r2SCAN+rVV10 run on LaUO2I2 in No. 99 finished: average partial charge on lanthanum by Bader partitioning = 2.04 e, average partial charge on uranium by Bader partitioning = 2.07 e, average partial charge on oxygen by Bader partitioning = -1.36 e, average partial charge on iodine by Bader partitioning = -0.70 e
r2SCAN+rVV10 run on lanthanum platinum arsenide La2PtAs in No. 63 finished: volume-normalized absorption cross section of a small nanosphere in water (400–700 nm) = 13 μm²/μm³, volume-normalized absorption cross section of a small nanosphere in water (700–1350 nm) = 6.9 μm²/μm³
DFT (r2SCAN) run on intermetallic WGa4 in No. 229 finished: computed band gap = 0.0 eV
DFT (r2SCAN) run on pyrite-type RhSe2 (remark: metallic, and in good metals electrons carry most of the heat) finished: K/G = 2.22, longitudinal sound velocity v_L = 5.02 km/s, shear wave velocity = 2.66 km/s, Debye-averaged speed of sound = 2.97 km/s, Debye temperature θ_D = 335 K, amorphous limit of the lattice thermal conductivity = 0.82 W/m·K
DFT (r2SCAN) run on Zn2SiF8 in C2/m finished: m_e* (18° from [10−1]) = 0.51 m0, electron effective mass along [010] = 0.54 m0, m_e* (20° from [101]) = 0.55 m0
r2SCAN+rVV10 run on AuSbTe in No. 14 finished: stiffness matrix element C44 = 9.6 GPa, stiffness matrix element C55 = 25.0 GPa, stiffness matrix element C66 = 8.3 GPa, stiffness matrix element C15 = 8.3 GPa, stiffness matrix element C25 = -3.4 GPa, stiffness matrix element C35 = 7.0 GPa
r2SCAN+rVV10 run on Pu2H2I3Br in P3m1 finished: Br-site V_zz = 3.66 ×10²¹ V/m², asymmetry parameter η of the Br EFG tensor = 0.17, Br NQCC (absolute value) = 27.3 MHz, Br NQR frequency ν_NQR (highest line) = 13.7 MHz
r2SCAN+rVV10 run on rubidium lead palladium bromide Rb2PbPdBr6 in No. 225 finished: size of the spin moment per palladium atom with spin-orbit interaction included = 0.91 μ_B
DFT (r2SCAN) run on magnesium palladium fluoride MgPd2F8 in No. 12 finished: rigidity modulus = 26.2 GPa, Young's modulus (Y) = 68.9 GPa, Poisson ratio = 0.31, theoretical density = 4.77 g/cm^3, B = 56.9 GPa, universal elastic anisotropy index = 3.4
r2SCAN+rVV10 run on C14H18F4I2N2S2 in P-1 finished: E_form = -0.2 eV atom⁻¹
DFT (r2SCAN) run on intermetallic TaV2W2 in No. 166 finished: average Bader volume per Ta atom = 15.6 Å³, average Bader volume per V atom = 11.1 Å³, average Bader volume per W atom = 19.4 Å³
r2SCAN+rVV10 run on AgBi2 in C2/m finished: average Bader volume per Ag atom = 20.7 Å³, average Bader volume per Bi atom = 30.4 Å³
hybrid DFT (HSE06) run on CsAsP2O8 in No. 147 finished: computed band gap = 5.5 eV
DFT (r2SCAN) run on lithium gallium iridium oxide Li4GaIrO6 in No. 5 finished: m*_h,b = 1.5 m0, m_h* (∥ a) = 2.6 m0, m_h* (⊥ ab plane) = 33 m0
DFT (r2SCAN) run on B-Ho2O3 finished: splitting of the top two valence bands = 0.00 eV
DFT (r2SCAN) run on titanium aluminum antimonide Ti2AlSb3 in No. 115 finished: DOS at E_F = 0.43 per eV per atom
DFT (r2SCAN) run on SrLaCuSi3 in Fmmm finished: 5d-projected electron count per La site in the occupied bands = 2.3, occupied La 5d band center relative to the Fermi level = -2.14 eV, 4f-projected electron count per La site in the occupied bands = 0.1, occupied La 4f band center relative to the Fermi level = -2.04 eV, 3d-projected electron count per Cu site in the occupied bands = 9.7, occupied Cu 3d band center relative to the Fermi level = -3.54 eV
DFT (r2SCAN) run on intermetallic In6Ga5Sn in No. 12 finished: lightness in the CIE L*a*b* color space = 94, a* coordinate in CIELAB color space = 0.00, b* coordinate in CIELAB colour space = 0.00, chroma in the CIE L*a*b* colour space = 1
hybrid DFT (HSE06) run on C12H15BN2 in No. 11 finished: computed E_g^dir = 4.09 eV, computed SOC-corrected band gap = 3.99 eV
DFT (r2SCAN) run on intermetallic CaMgPd2 in No. 123 finished: computed band gap = 0.0 eV
r2SCAN shifted to the HSE06 gap + spin-orbit coupling run on lithium yttrium bismuth telluride Li2YBiTe4 in No. 10 finished: static index of refraction (electronic only) = 3.45, optical permittivity ε_opt = 11.9, n(589 nm) = 4.38, Δn (long-wavelength limit) = 0.205, birefringence value (Δn) at λ = 589 nm = 0.615, photon energy at which the direct absorption coefficient reaches 1 μm⁻¹ = 1.42 eV
DFT (r2SCAN) run on Rb2HfO2(OH)2 in C2/m finished: 1s-projected electron count per H site in the occupied bands = 0.3, DOS-weighted average of E − E_VBM over occupied H 1s states = -5.52 eV
r2SCAN+rVV10 run on gold chromium telluride AuCrTe2 in No. 166 finished: rigidity modulus = 15.6 GPa, Young's modulus (Y) = 42.9 GPa, Poisson ratio = 0.37, theoretical density = 7.54 g/cm^3, B = 47.2 GPa, universal elastic anisotropy index = 9.0
DFT (r2SCAN) run on LiTmSiO4 in No. 62 finished: rigidity modulus = 55.5 GPa, Young's modulus (Y) = 140 GPa, Poisson ratio = 0.26, theoretical density = 5.48 g/cm^3, B = 97.3 GPa, universal elastic anisotropy index = 0.12
DFT (r2SCAN) run on yttrium indium germanide Y5In2Ge2 in No. 64 finished: unscreened Drude plasma energy = 2.21 eV, lowest principal unscreened plasma frequency = 1.83 eV, energy of the lowest plasmon mode = 13.53 eV, solar absorptivity of the opaque material = 48 %, visible light transmission (VLT) through a 10 nm film = 34 %, width of the photon-energy range with hyperbolic dispersion = 0.00 eV
DFT (r2SCAN) run on Fr2SeF6 in No. 164 finished: electron effective mass in the ab plane = 1.3 m0, m_e* along c = 5.9 m0
DFT (r2SCAN) run on intermetallic La2GaSn8 in No. 123 finished: volume-normalized absorption cross section of a small nanosphere in water (400–700 nm) = 12 μm²/μm³, volume-normalized absorption cross section of a small nanosphere in water (700–1350 nm) = 2.7 μm²/μm³
DFT (r2SCAN) run on intermetallic HfNbCu in No. 129 (remark: metallic, and in good metals electrons carry most of the heat) finished: electronic part of the thermal conductivity at room temperature derived from the electrical resistivity via the W–F law = 28 W/m·K, K/G = 2.53, longitudinal sound velocity v_L = 4.53 km/s, shear wave velocity = 2.30 km/s, Debye-averaged speed of sound = 2.58 km/s, Debye temperature θ_D = 298 K, amorphous limit of the lattice thermal conductivity = 0.76 W/m·K
DFT (r2SCAN) run on intermetallic Ni2RhPd in No. 123 finished: stiffness matrix element C11 = 353 GPa, stiffness matrix element C12 = 113 GPa, stiffness matrix element C13 = 174 GPa, stiffness matrix element C33 = 283 GPa, stiffness matrix element C44 = 126 GPa, stiffness matrix element C66 = 69.5 GPa
DFT (r2SCAN) run on BaMg2Tl2 in I4/mmm finished: Im ε_inter at ħω = 0.5 eV = 30, Im ε_inter at ħω = 0.75 eV = 24, Im ε_inter at ħω = 1 eV = 19, Im ε_inter at ħω = 1.25 eV = 19, Im ε_inter at ħω = 1.5 eV = 28, Im ε_inter at ħω = 2 eV = 17
DFT (r2SCAN) run on intermetallic YAuZnGa2 in No. 119 finished: compression modulus = 99 GPa
r2SCAN + spin-orbit coupling run on intermetallic Fe5Co6Zn in No. 71 finished: magnetocrystalline anisotropy energy per unit volume = 0.041 MJ/m³, MCA energy = 0.0032 meV per magnetic atom, anisotropy field = 0.050 T, magnetic hardness parameter κ = 0.11, upper bound on (BH)_max = 80 kJ/m³, spin part of the magnetisation = 2.05 T